Simulation summary

## a-InGaZnO4 (6.9 OH/nm²), band of the rock of CH3 bonded to Sn (the higher in wavenumber of 2 such; 2 modes per cell) at the reacting site after the step O-SnMe3* + H2O → O-SnMe2(OH)* + CH4 (earlier: SnMe4 binds at O-H and loses Me as CH4), 1.2 nm² cell
rev-vdW-DF2 results
remark: not checked against measurements; one small patch, and a learned potential made the glass; the product may have lower forms
surface-normal component of the infrared intensity per cell: 20 km/mol

## hydroxylated (-111) surface of monoclinic HfO2 (2.3 terminal OH/nm², 2.3 bridging OH/nm², 2.3 H2O/nm²), O atom (bonded to H and C, and to Hf of the surface) of intact adsorbed EtOH, coverage 0.76 per nm²
r2SCAN+rVV10 results
interatomic distance between bonded O and H atoms: 0.98 Å
interatomic distance between bonded O and C atoms: 1.44 Å
length of the O-Hf bond to the substrate: 2.30 Å
vertical distance above the highest heavy atom of the adsorbate-free surface: 0.3 Å

## hexagonal germanium dioxide, F–Y complex (FO–YGe), charge 0, atom: F with 1 Ge at 1.82 Å and 1 Y at 2.21 Å, part of the defect
DFT-r2SCAN results
ground-state Bader charge of F: -0.77 e

## α-SiO2 (cristobalite) (101) functionalized with 4.9 OCH3 groups per nm², etch step (*O)3Si(OCH3) + HCl(g) → (*O)2SiCl(OCH3) + *OH (HCl breaking the Si-O back bond), 1.63 nm² cell
RPBE//r2SCAN+rVV10 results
remark: not checked against measurements
energy of adsorption before reaction (negative = favourable): 0.00 eV
ΔE (separated reactants → product): 2.02 eV
reaction energy at the most favourable site found (product relative to separated reactants): 0.96 eV

## wurtzite gallium nitride [P63mc, No. 186], Fe–vacancy complex (FeGa–VGa), net spin 5 μB at charge -1 and 6 μB at charge -2
HISS results
remark: may be a broken-symmetry spin state; the spin is unsure
mass-weighted displacement ΔQ between charge states -1 and -2: 1.38 amu^½ Å
ΔR_max between charge states -1 and -2: 0.09 Å

## bare anatase TiO2(001), etch step *TiBr3 + HBr(g) → *TiBr3-Br + H (on 1 O), where Br is shared with Ti (HBr splitting its H-Br bond; once the site has reacted with 3 HBr), 1.28 nm² cell
r2SCAN+rVV10 results
remark: the saddle covers only a later part of the step; the surface is metastable, as it has a lower form
zero-point correction to the activation barrier (from an intermediate): -0.12 eV
change in zero-point energy from the separated reactants to the transition state: 0.03 eV

## N(CH3)2-precovered (3.9 nm⁻²), Si-terminated TaSi2(10-12) with adsorbed TaI5, 1.53 nm² cell
rev-vdW-DF2 results
remark: an adsorbed state may be short-lived; it may split as it lands
Bader charge on the adsorbate (net): -0.34 e
Δφ on adsorption: 1.15 eV
largest harmonic frequency of the adsorbed species: 207 cm⁻¹

## HCOOH* → COOH* + H* on Ru(10-15) with 2.4 nm⁻² of preadsorbed N,N'-dimethylacetamidinate, 1.69 nm² cell, Me-amd: N,N'-dimethylacetamidinate
harmonic transition-state theory on rev-vdW-DF2 results
remark: this method missed its lab check on clean surfaces' barriers; no saddle, as the path falls straight to the products
200 °C forward rate constant, log10(k/s⁻¹): 11.5
300 °C forward rate constant, log10(k/s⁻¹): 11.5
400 °C forward rate constant, log10(k/s⁻¹): 11.6
common logarithm of the rate constant of the back reaction in s⁻¹ per site, at 300 °C and unit coverages: 2.7